Calculations on the etch step (*NH)Si(CH3)3 + HF(g) + H2O(g) → *NH2 + H2O(g) + SiF(CH3)3(g) (HF breaking the last Si-N back bond, with H2O as the proton's relay) on hydroxylated α-cristobalite SiO2(101) (4.9 OH/nm², single silanols) (1.63 nm² cell) with rev-vdW-DF2//r2SCAN+rVV10 (remark: r2SCAN+rVV10 missed its lab check on barriers; a better way to the gas may need less) yield an overall energy barrier (largest increase from any state to a subsequent one, including desorption) of 1.13 eV.